DFT results

We ran HSE06+D3 on (NH4)8(ClO4)(IO4)7 (P1) and found that its energy of formation is -0.39 eV per atom.

We ran r2SCAN+rVV10 on Ge (I-43m) and found that its energy of formation is 0.11 eV per atom.

When MgTa2O6 (P321) is calculated with r2SCAN meta-GGA, the energy of formation is -3.11 eV per atom.

When GaAl3B5 (P-6m2) is calculated with r2SCAN meta-GGA, the energy of formation is -0.01 eV per atom.

When NaLiSnWN4 (I-4) is calculated with r2SCAN+rVV10, the energy of formation is -0.42 eV per atom.

We ran r2SCAN meta-GGA on Hf5Ge2N4 (R-3m) and found that its energy of formation is -1.41 eV per atom.

When Mg2Mo3O8 (P63mc) is calculated with r2SCAN+U, the energy of formation is -2.29 eV per atom.

When Hf4AgHg2N2 (P2/m) is calculated with r2SCAN meta-GGA, the energy of formation is -0.91 eV per atom.

We ran r2SCAN meta-GGA on Li3Ca2PN4 (P-3m1) and found that its energy of formation is -0.97 eV per atom.

We ran r2SCAN meta-GGA on B2Se3 (Cc) and found that its energy of formation is -0.12 eV per atom.

We ran r2SCAN+rVV10 on Mg4Zn2As2Te3 (P63/mmc) and found that its energy of formation is -0.74 eV per atom.

When Ni6SiO8 (Fm-3m) is calculated with r2SCAN+U, the energy of formation is -1.60 eV per atom.